First-principles data

Task: estimate the r²SCAN on HSE06 geometries result for Si on Hf's site next to interstitial O in monoclinic HfO2 in P21/c (charge -1, spin 1/2, about C1 symmetry, nucleus: O with 3 Hf at 2.09 to 2.15 Å, 4.45 Å from the atom with the most spin) (remark: this charge is never the stable one).
Answer: ¹⁷O CQ 0.99 MHz and spin density integrated over the atom's Voronoi cell 0.017 electrons

Task: estimate the r²SCAN on HSE06 geometries result for a Mg substitutional on Al (Mg_Al) in alpha-aluminum(III) oxide in R-3c, no. 167 (charge 0, spin 1/2, about C1 symmetry, nucleus: O with 4 Al at 1.88 to 2.04 Å, 2.46 Å from the atom with the most spin).
Answer: ¹⁷O CQ -1.55 MHz and spin density integrated over the atom's Voronoi cell 0.190 electrons

Q: What does r²SCAN on HSE06 geometries give for interstitial H (H_i) in low quartz (silicon(IV) oxide) (charge 0, spin 1/2, about C2 symmetry, nucleus: O with 2 Si at 1.61 Å, 2.36 Å from the atom with the most spin, mean of 2 alike) (remark: this charge is never the stable one)?
A: The ¹⁷O CQ is -5.20 MHz and the spin density integrated over the atom's Voronoi cell is 0.025 electrons.

Task: estimate the r²SCAN on HSE06 geometries result for a Cu–H defect pair (Cu_Zn–H_i) in wurtzite zinc monoxide in P6_3mc, no. 186 (charge +1, spin 1/2, about Cs symmetry, nucleus: O with 1 Cu at 1.84 Å and 3 Zn at 1.98 to 2.02 Å, 1.84 Å from the atom with the most spin, mean of 2 alike).
Answer: ¹⁷O CQ -1.69 MHz and spin density integrated over the atom's Voronoi cell 0.096 electrons

Q: What does DFT-HSE06 give for Al on Ti's site in rutile TiO2 in P42/mnm (charge +1, spin 1, about Cs symmetry, nucleus: O with 2 Ti at 1.90 to 2.01 Å and 1 Al at 1.91 Å, 2.68 Å from the atom with the most spin) (remark: the sign means little, as η is near 1)?
A: The ¹⁷O CQ is -1.96 MHz and the η is 0.97.

Q: What does r²SCAN on HSE06 geometries give for an O vacancy (V_O) in monoclinic zirconium(IV) oxide (charge -1, spin 1/2, on the O site with 4 Zr at a mean 2.21 Å, about C1 symmetry, nucleus: O with 4 Zr at 2.13 to 2.30 Å, 3.94 Å from the atom with the most spin)?
A: The ¹⁷O CQ is -1.31 MHz and the spin density integrated over the atom's Voronoi cell is 0.044 electrons.

Q: What does r²SCAN on HSE06 geometries give for Zn on Ga's site in InGaZnO4 in P2/m (Ga and Zn ordered in rows, charge 0, spin 1/2, about Cs symmetry, nucleus: O with 1 Ga at 1.94 Å and 3 In at 2.21 to 2.25 Å, 2.73 Å from the atom with the most spin)?
A: The ¹⁷O CQ is -1.39 MHz and the spin density integrated over the atom's Voronoi cell is 0.021 electrons.

Task: estimate the r²SCAN on HSE06 geometries result for a La substitutional on Zr (La_Zr) in ordered Hf0.5Zr0.5O2 in Pc, no. 7 (polar orthorhombic phase, Hf and Zr in alternate (001) planes, charge 0, spin 1/2, about C1 symmetry, nucleus: O with 1 Zr at 2.12 Å, 2 Hf at 2.13 to 2.24 Å and 1 La at 2.44 Å, 4.67 Å from the atom with the most spin) (remark: a lower, rearranged state exists).
Answer: ¹⁷O CQ -1.53 MHz and spin density integrated over the atom's Voronoi cell 0.023 electrons